Computed values

Within r²SCAN, MoNb (Imma) is found to have a colour CIELAB (L*) of 81, a colour CIELAB (a*) of 0.00, a colour CIELAB (b*) of 0.00 and a colour CIELAB (C*) of 1.
Within r²SCAN, Ga₉In₂Sr₃ (Immm) is found to have a colour CIELAB (L*) of 83, a colour CIELAB (a*) of 1, a colour CIELAB (b*) of -2 and a colour CIELAB (C*) of 2.
Within r²SCAN, Cs2Au3H6 (C2/m) is found to have a colour CIELAB (L*) of 44, a colour CIELAB (a*) of 10, a colour CIELAB (b*) of -14 and a colour CIELAB (C*) of 17.
Sc2NiGe3 (Cm) was studied in r²SCAN, where its colour CIELAB (L*) equals 79, its colour CIELAB (a*) equals -1, its colour CIELAB (b*) equals 2 and its colour CIELAB (C*) equals 2.
CoFe₃Zr₂ (P6₃/mmc) was studied in r²SCAN, where its colour CIELAB (L*) equals 82, its colour CIELAB (a*) equals -1, its colour CIELAB (b*) equals 5 and its colour CIELAB (C*) equals 5.
Zn₃Cu₃Rh₂ (Pmmm) was studied in r²SCAN, where its colour CIELAB (L*) equals 79, its colour CIELAB (a*) equals 1, its colour CIELAB (b*) equals 2 and its colour CIELAB (C*) equals 2.
Within r²SCAN, PdMgBa (P4/nmm) is found to have a colour CIELAB (L*) of 77, a colour CIELAB (a*) of 4, a colour CIELAB (b*) of -3 and a colour CIELAB (C*) of 5.
Within r²SCAN, CoFeNb (Imma) is found to have a colour CIELAB (L*) of 82, a colour CIELAB (a*) of 0.00, a colour CIELAB (b*) of 2 and a colour CIELAB (C*) of 2.
Within r²SCAN, Au₅AgMg₂ (I4/mmm) is found to have a colour CIELAB (L*) of 85, a colour CIELAB (a*) of 6, a colour CIELAB (b*) of 5 and a colour CIELAB (C*) of 7.
PtAg2 (P-3m1) was studied in r²SCAN, where its colour CIELAB (L*) equals 81, its colour CIELAB (a*) equals 3, its colour CIELAB (b*) equals 2 and its colour CIELAB (C*) equals 4.
MgTa5C6 (C2/m) was studied in r²SCAN, where its colour CIELAB (L*) equals 68, its colour CIELAB (a*) equals 2, its colour CIELAB (b*) equals 5 and its colour CIELAB (C*) equals 5.
Within r²SCAN, Heusler Rh2CuSn (Fm-3m) is found to have a colour CIELAB (L*) of 78, a colour CIELAB (a*) of 1, a colour CIELAB (b*) of 6 and a colour CIELAB (C*) of 6.